{"compound": "Mo4Cr3WMn4Mg4", "space_group": "P-43m", "method": "AM05", "remark": "doubtful", "magnetic moment per atom [μ_B/atom]": 0.73}
{"compound": "Ti2Rh2Co2ZnAl", "space_group": "Fmm2", "method": "LDA", "mean density of states in a window of roughly ±0.4 eV centred on E_F [states/eV per atom]": 0.633}
{"compound": "Au3Cu", "space_group": "Pm-3m", "method": "LAK", "remark": "doubtful", "mean density of states in a window of roughly ±0.2 eV centred on E_F [states/eV per atom]": 0.315}
{"compound": "RhSi4O10", "space_group": "P4/ncc", "method": "DD-r2SCANH", "calculated energy band gap [eV]": 4.41}
{"compound": "Rb3MnCl5", "space_group": "I4/mcm", "method": "HISS", "atomic volume [A^3/atom]": 31.8}
{"compound": "NaAlSe2", "space_group": "I-42d", "method": "PET-OMat-S+D3(BJ) (machine-learned potential)", "remark": "doubtful: it relaxed to a cell whose proportions differ from the given one's by over 8%", "lowest zone-centre optic mode frequency (negative when imaginary) [1/cm]": 56.60}
{"compound": "Na2Zn2SbAs", "space_group": "P-4m2", "method": "GGA-PBEsol", "atomic volume [A^3/atom]": 22.3}
{"compound": "MoRu6Co", "space_group": "Cmm2", "system": "[010] axis strained uniaxially by -1.6%", "method": "r²SCAN", "a-axis lattice constant [Å]": 5.431, "b-axis length [Å]": 8.370, "cell parameter along the c axis [Å]": 4.685, "mass density [g/cm3]": 11.87, "avg. NN distance r_NN [Å]": 2.591, "minimum first-shell coordination distance d_min of Ru [Å]": 2.580}
{"compound": "In2GaAlSe4", "space_group": "I-4", "method": "GGA-PBEsol", "atomic volume [A^3/atom]": 26.3}
{"compound": "CsKMgPb", "space_group": "P2_1/m", "method": "PET-OMAD-S (machine-learned potential)", "lowest zone-centre optic mode frequency (negative when imaginary) [1/cm]": 30.46}
{"compound": "Cu6Fe2SnS8", "space_group": "P-4m2", "system": "under biaxial strain of +3% in the (001) plane", "method": "TM", "remark": "not the ground state", "magnetic moment per atom [μ_B/atom]": 0.36}
{"compound": "MnCu3Fe6Al6", "space_group": "C2", "system": "under biaxial strain of +1% in the (010) plane", "method": "GGA-PBEsol", "atomic volume [A^3/atom]": 11.7}
{"compound": "MgAg2SiTe4", "space_group": "I-42m", "system": "-1.5% uniaxial strain along [110], other dimensions held", "method": "PET-OMAD-S (machine-learned potential)", "E(ε) − E(0) [meV/atom]": 1.416, "tension-positive uniaxial stress [GPa]": -0.962}
{"compound": "ZrIr7", "space_group": "Fm-3m", "method": "PET-OMat-S (machine-learned potential)", "G_Hill [GPa]": 177.7, "VRH-averaged elastic modulus E [GPa]": 443.2, "elastic modulus C11 [GPa]": 467.2, "elastic modulus C12 [GPa]": 204.4, "elastic modulus C44 [GPa]": 217.6, "isotropic Poisson ratio (VRH)": 0.247}
{"compound": "LaSmRh4Si4", "space_group": "Cmmm", "system": "+1% biaxial strain in the (010) plane", "method": "HSE", "calculated energy band gap [eV]": 0.00}
{"compound": "BaSrBi2O6", "space_group": "Cm", "method": "GGA-PBEsol", "atomic volume [A^3/atom]": 16.0}
{"compound": "Ga4PAsSb2", "space_group": "Amm2", "method": "r2SCAN+rVV10", "remark": "doubtful: it includes the strain energy of another functional's geometry", "ΔH_f [eV atom⁻¹]": -0.27}
{"compound": "cesium tin bromide", "space_group": "P4/mbm", "method": "r²SCAN", "atomic volume [A^3/atom]": 39.3}
{"compound": "Ta2Co3Al3", "space_group": "P4mm", "method": "revTPSS", "mean density of states in a window of roughly ±0.2 eV centred on E_F [states/eV per atom]": 0.679}
{"compound": "Pb3CaO4", "space_group": "Cmmm", "method": "WC", "G_Hill [GPa]": 48.40, "VRH-averaged elastic modulus E [GPa]": 125.5, "isotropic Poisson ratio (VRH)": 0.296, "longitudinal sound velocity v_l (polycrystalline) [km s⁻¹]": 4.297, "transverse wave speed c_T in a polycrystalline solid [km s⁻¹]": 2.312, "Debye temperature Θ_D from the average sound velocity [K]": 301.0}
{"compound": "MnCu4Al5", "space_group": "P4/mmm", "system": "under biaxial strain of -1.5% in the (100) plane", "method": "GGA-PBEsol", "atomic volume [A^3/atom]": 12.6}
{"compound": "indium(I) selenide", "space_group": "Pnnm", "system": "4 GPa", "method": "r²SCAN", "a-axis lattice constant [Å]": 11.15, "b-axis length [Å]": 14.90, "cell parameter along the c axis [Å]": 3.727, "mass density [g/cm3]": 6.616, "avg. NN distance r_NN [Å]": 2.762, "minimum first-shell coordination distance d_min of Se [Å]": 2.714, "observed": "In2Se (phase not stated) at ambient pressure: density 6.17 g/cm³"}
{"compound": "Ba3GeAlSn2", "space_group": "Imm2", "system": "[100] axis strained uniaxially by -4.5%", "method": "GGA-PBEsol", "calculated energy band gap [eV]": 0.00}
{"compound": "PtS", "space_group": "P42/mmc", "system": "-0.75% biaxial strain in the (001) plane", "method": "GW (G₀W₀@PBE)", "calculated energy band gap [eV]": 1.04, "observed": "PtS (tetragonal, B17, P42/mmc): band gap 0.64 eV (polycrystal, thermal gap, p-type)"}
{"compound": "HgSbAs", "space_group": "P3m1", "method": "TM", "remark": "doubtful: it includes the strain energy of another functional's geometry", "ΔE (vs. R3m phase) [meV/atom]": -18.61}
{"compound": "GeHfO3", "space_group": "Pm-3m", "method": "HSEsol", "calculated energy band gap [eV]": 2.58}
{"compound": "In5GaN5As", "space_group": "Cm", "method": "GGA-PBEsol", "mean density of states in a window of roughly ±0.4 eV centred on E_F [states/eV per atom]": 0.077}
{"compound": "TlVBr6", "space_group": "F-43m", "method": "r²SCAN", "median photon energy hν for optical transitions [eV]": 1.453}
{"compound": "FrCrF6", "space_group": "R-3m", "system": "ferromagnetic order", "method": "r²SCAN", "remark": "doubtful: the average over energy may be far from the value at the Fermi level itself, and can even change the other way", "mean density of states in a window of roughly ±0.4 eV centred on E_F [states/eV per atom]": 0.519}
{"compound": "Tl2Ga2S3Se", "space_group": "R3m", "method": "PBEsol+D3(BJ)", "remark": "doubtful: it includes the strain energy of another functional's geometry", "ΔH_f [eV atom⁻¹]": -0.43}
{"compound": "NOCl", "space_group": "Pnma", "system": "at 2 GPa", "method": "r2SCANh", "remark": "doubtful: the step to a band edge, which was taken from another method's bands, may not hold here", "calculated energy band gap [eV]": 2.61}
{"compound": "CaPbGe2O6", "space_group": "Fm-3m", "method": "MACE-MPA-0 (machine-learned potential)", "bulk modulus B_0 [GPa]": 173}